Computed values

## Ti3Si2O (No. 12)
r2SCAN results
⟨d⟩ from the Si site to its 6 NNs: 2.524 Å

## PbSi5Se8 (No. 12)
r²SCAN+rVV10 results
⟨d⟩ from the Si site to its 6 NNs: 2.632 Å